Calculated properties

According to PBE0-D3(BJ)//ωB97X-D3(BJ), the gas-phase ion-pair formation e⁻ + IrCp(vtms)(CO) → IrCp(CO)⁻ + SiMe3(vinyl)⁺ + e⁻ (vtms: vinyltrimethylsilane) (remark: not checked against measurements) has a thermochemical threshold energy at 0 K of 10.14 eV.

According to HSE, a calcium–vacancy defect pair (Ca_{Y}–v_{O}) in bixbyite yttria (charge 0, spin 1/2, on the Y site with 6 O at a mean 2.28 Å, about C1 symmetry, nucleus: O with 4 Y at 2.26 to 2.33 Å, 2.3 Å from the atom with the most spin) has a principal ¹⁷O hyperfine value (smallest in size) of -6.76 MHz, a principal ¹⁷O hyperfine value (middle in size) of -7.06 MHz, a principal ¹⁷O hyperfine value (largest in size) of -12.5 MHz and a core-polarization part of the isotropic ¹⁷O hyperfine coupling of 1.02 MHz.

At the r²SCAN level, an O atom (bonded to 3 In and 1 Zn; to 3 In without the defect; 3.82 Å from the defect) at interstitial H (charge +1; as a hydroxyl; nearest metals Zn at 2.4 Å, In at 2.6 Å, Zn at 2.8 Å, Ga at 3.2 Å and Ga at 3.4 Å) in a-In–Ga–Zn–O with cation ratio In:Ga:Zn = 3:2:1 (remark: not checked against measurements; a learned potential made the glass; without the cell's charged background, about 0.2 eV higher per unit of positive charge; with the core hole its sign may differ) shows an initial-state O 1s binding-energy shift (relative to its element's mean in the defect-free film) of 0.22 eV and an initial-state O 1s binding-energy shift (relative to the same atom without the defect) of 0.94 eV.

According to PW6B95-D3(BJ)//ωB97X-D3(BJ), the reactant complex of the gas-phase abstraction Sc(Me-amd)3 + OH → Sc(CH3NC(CH2)NCH3)(Me-amd)2 + H2O (doublet; Me-amd: N,N'-dimethylacetamidinate) (remark: not checked against measurements) has an enthalpy at 298 K relative to the separated reactants of -146.4 kJ/mol.